DFT results

Crystal; Space group; Theory; Remark; Result
PtS6Cl2; P-1; r²SCAN+rVV10; -; "field gradient Vzz (Cl) 22.4 ×10²¹ V/m²; field gradient's asymmetry (Cl) 0.07; quadrupole coupling size (Cl) 44.2 MHz; highest NQR line (Cl) 22.1 MHz"
half-Heusler TbNiSb; F-43m; r²SCAN shifted to the HSE06 gap; 4f levels left out; "refractive index at long wavelengths 4.00; electronic permittivity 16.0; refractive index at 589 nm 4.42; onset of direct absorption at 1 per μm 1.54 eV; calculated onset above band gap 1.08 eV; onset of direct absorption at 10 per μm 1.58 eV"
calcium rhodium phosphide (Ca2RhP); Amm2; r2SCAN meta-GGA; -; "plasma frequency 2.06 eV; rms Fermi velocity 3.57 ×10⁵ m/s; resistivity times mean free path 44.3 ×10⁻¹⁶ Ω m²; lowest plasma frequency 1.47 eV; highest plasma frequency 2.88 eV; resistivity times mean free path along best axis 23.3 ×10⁻¹⁶ Ω m²"
lanthanum palladium fluoride (LaPdF7); P21/c; r²SCAN shifted to the HSE06 gap; -; "refractive index at long wavelengths 1.67; electronic permittivity 2.78; refractive index at 589 nm 1.70; birefringence at long wavelengths 0.021; birefringence at 589 nm 0.023; Abbe number 31"